Simulation summary

Within r²SCAN, Ca$_4$CsAsO$_3$ [P$\bar{6}$m2, hexagonal] is found to have an electron effective mass of 0.42 m_e.

Within DFT-LDA, AlSc$_3$B$_2$N$_6$ [Cm, monoclinic] (cell parameters taken from Ga$_3$AlB$_2$N$_6$) is found to have an electron effective mass of 1.45 m_e.